Relaxed structures from a DFT study of the reaction Mo((CH3)3CN)2(N(CH3)2)2* → Mo((CH3)3CN)2(N(CH3)2)* + N(CH3)2* on Si-terminated tetragonal MoSi2(112) precovered with 4.8 Cl per nm²

They can include metastable forms and reference structures, such as a clean host or a free molecule. Learned potentials proposed many of the starting structures, and made any amorphous part.

A slab (Cl8Mo32Si80), relaxed in rev-vdW-DF2 with the first 64 atoms held:
120
Lattice="12.8556 0 0 -0.0108 12.8556 0 0 0 30" pbc="T T F"
Si 0.033 0.033 6
Si 6.461 0.033 6
Si 3.244 3.247 6
Si 9.672 3.247 6
Si 0.028 6.461 6
Si 6.456 6.461 6
Si 3.239 9.675 6
Si 9.667 9.675 6
Si 4.03 0.817 6.673
Si 10.458 0.817 6.673
Si 0.814 4.031 6.673
Si 7.242 4.031 6.673
Si 4.025 7.245 6.673
Si 10.453 7.245 6.673
Si 0.808 10.459 6.673
Si 7.236 10.459 6.673
Mo 1.63 1.631 7.321
Mo 8.058 1.631 7.321
Mo 4.841 4.845 7.321
Mo 11.269 4.845 7.321
Mo 1.624 8.059 7.321
Mo 8.052 8.059 7.321
Mo 4.836 11.273 7.321
Mo 11.263 11.273 7.321
Si 5.657 2.445 7.968
Si 12.085 2.445 7.968
Si 2.44 5.659 7.968
Si 8.868 5.659 7.968
Si 5.652 8.873 7.968
Si 12.079 8.873 7.968
Si 2.435 12.087 7.968
Si 8.863 12.087 7.968
Si 0.015 0.015 8.641
Si 6.443 0.015 8.641
Si 3.226 3.229 8.641
Si 9.654 3.229 8.641
Si 0.01 6.443 8.641
Si 6.438 6.443 8.641
Si 3.221 9.657 8.641
Si 9.649 9.657 8.641
Mo 4.042 0.829 9.289
Mo 10.47 0.829 9.289
Mo 0.826 4.043 9.289
Mo 7.253 4.043 9.289
Mo 4.037 7.257 9.289
Mo 10.465 7.257 9.289
Mo 0.82 10.471 9.289
Mo 7.248 10.471 9.289
Si 1.642 1.643 9.937
Si 8.069 1.643 9.937
Si 4.853 4.857 9.937
Si 11.281 4.857 9.937
Si 1.636 8.071 9.937
Si 8.064 8.071 9.937
Si 4.847 11.285 9.937
Si 11.275 11.285 9.937
Si 5.639 2.427 10.609
Si 12.066 2.427 10.609
Si 2.422 5.641 10.609
Si 8.85 5.641 10.609
Si 5.633 8.855 10.609
Si 12.061 8.855 10.609
Si 2.417 12.069 10.609
Si 8.845 12.069 10.609
Mo 6.44 0.021 11.249
Mo 6.449 6.45 11.236
Mo 0.026 0.007 11.294
Mo 3.234 3.226 11.252
Mo 9.649 3.239 11.252
Mo 0.015 6.448 11.257
Mo 3.222 9.659 11.269
Mo 9.65 9.662 11.26
Si 7.27 4.021 11.837
Si 10.434 7.245 11.837
Si 4.016 0.813 11.863
Si 10.435 0.806 11.86
Si 0.811 4.018 11.853
Si 4.057 7.24 11.874
Si 0.804 10.476 11.945
Si 7.226 10.453 11.867
Si 4.802 4.862 12.65
Si 1.657 7.993 12.625
Si 1.633 1.642 12.745
Si 8.049 1.646 12.728
Si 11.274 4.857 12.736
Si 8.016 8.041 12.673
Si 4.85 11.286 12.724
Si 11.236 11.227 12.791
Mo 12.039 2.463 13.103
Mo 2.423 5.611 13.13
Mo 8.817 12.065 13.124
Mo 5.62 2.421 13.154
Mo 8.835 5.63 13.167
Mo 5.611 8.836 13.157
Mo 12.046 8.807 13.153
Mo 2.468 12.065 13.174
Si 6.505 0.038 13.828
Si 12.532 0.183 13.827
Si 3.253 3.24 13.836
Si 9.663 3.305 13.85
Si 0.077 6.425 13.852
Si 3.314 9.682 13.865
Si 9.617 9.682 13.855
Si 6.823 4.337 14.206
Si 10.442 7.19 14.282
Si 6.686 6.759 14.374
Si 4.157 0.66 14.46
Si 10.154 0.983 14.49
Si 0.769 3.956 14.455
Si 4.07 7.071 14.457
Si 7.135 10.439 14.495
Si 1.064 9.511 14.607
Cl 1.052 12.372 15.357
Cl 7.303 6.993 16.389
Cl 0.796 3.911 16.546
Cl 3.877 7.064 16.536
Cl 4.119 0.723 16.55
Cl 10.211 0.922 16.583
Cl 7.144 10.624 16.576
Cl 1.08 9.243 16.671
